Calculated properties

According to DFT-r2SCAN, a Zn atom (bonded to 4 O; 3.25 Å from the defect) at an O vacancy holding one H (charge +1; as H on metal; the missing O was bonded to 2 In and 1 Ga; nearest metals Ga at 1.8 Å, In at 2.0 Å, In at 2.4 Å, Zn at 3.2 Å and Zn at 3.3 Å) in amorphous InGaZnO4 (cooled at 3 K/ps) (remark: such values missed their lab check; a learned potential made the glass; the sign means little, as η is near 1) has a quadrupole coupling C_Q of ⁶⁷Zn of -16.4 MHz and a field-gradient asymmetry η of 0.90.